BaSrZr2O6 (Pmm2); PBEsol; Hill-averaged shear modulus GH: 81.01 GPa; Young's modulus (Voigt–Reuss–Hill average): 206.8 GPa; Poisson's ratio (Hill): 0.277; speed of sound (longitudinal, polycrystalline): 6.717 km s⁻¹; isotropic aggregate VS: 3.733 km s⁻¹
Cd3HgSTe3 (P3m1); Stillinger-Weber (force field); bulk modulus B0: 47 GPa
ordered InP0.75As0.25 (Cm); SevenNet-0 (machine-learned potential) (remark: without LO-TO splitting); highest phonon wavenumber at q = 0 (without LO–TO splitting): 319 cm-1
MgHgS2 (R3m); MACE-MPA-0 (machine-learned potential); formation energy from the elements: -0.77 eV/atom
SrZn2Ge2 (I4/mmm); r2SCAN; volume per atom: 20.3 Å³/atom
ordered LiCl0.5Br0.5 (R-3m), +2.25% [1-100]/[0001] shear strain; PBE; average nearest-neighbor distance: 2.613 angstrom; minimum first-shell distance around Cl: 2.587 angstrom; d_max from Cl to its first coordination shell: 2.638 angstrom
VO2 (I41/amd); PBEsol; crystallographic density Dx: 4.322 g/cc; average nearest-neighbor distance: 1.903 angstrom; cell parameter a: 3.735 angstrom; c: 9.138 angstrom; ⟨dNN⟩ (V site, 6-fold coordination): 1.908 angstrom [expt.: VO2 (P21/c): density = 4.65 g/cm³]
ordered Mg0.5Zn0.5I2 (P2/m); PBE+D3(BJ); minimum optical phonon frequency ω_min at the Γ point (imaginary modes negative): 46.04 cm-1; mean electronic dielectric constant ε∞: 5.127; direction-averaged n(0): 2.264
TaMnCoAl (F-43m); RPBE; calculated band-gap energy: 0.16 eV
NaBiO2 (C2/c), -0.75% uniaxial strain along [001]; PBE+D4; conduction-band effective mass: 0.36 m₀
TaMoO4 (Cmmm); PBE; volume per atom: 12.0 Å³/atom
SiC (P63mc), biaxial ε∥ = +0.5%, (0001) plane; GFN1-xTB (tight binding); conduction-band effective mass: 0.57 m₀ [expt.: unstrained SiC (phase not stated): electron mass = 0.6 m_e (mean value)]